Simulation summary

Compound, Symmetry, Functional, Remark, Result
cesium potassium phosphide (Cs2KP), P6_3/mmc, r2SCAN+rVV10, -, electron eff. mass (ab plane) 0.24 m₀; electron effective mass along the c axis 0.26 m₀
lithium magnesium neptunium sulfide (Li2MgNpS4), P2/m, r2SCAN, -, volume per atom 19 Å^3/atom
barium strontium germanide (Ba2SrGe2), C2/c, r2SCAN, -, D(E_F) 0.075 per eV per atom
intermetallic Sc3Ru2In, P4/mmm, r2SCAN, "metallic, and in good metals electrons carry most of the heat", ratio of bulk to shear moduli (K/G) 2.08; speed of longitudinal sound waves 5.21 km/s; v_t 2.82 km/s; average sound velocity 3.15 km/s; Debye temperature 356 K; κ_min 0.87 W/mK
MgGeSe2, P-3m1, r2SCAN, -, electron eff. mass (ab plane) 0.15 m₀; electron effective mass along the c axis 0.45 m₀
NdYCu2O4, P-3m1, r2SCAN, -, volume per atom 16 Å^3/atom
ordered SnTe0.25S0.75, Pm, r2SCAN+rVV10, -, electron effective mass m* 0.49 m₀
intermetallic Sc5Ni4Ag, P4/mmm, r2SCAN, -, lightness in the CIE L*a*b* color space 65; CIE 1976 a* coordinate 6; b* -1; C* 6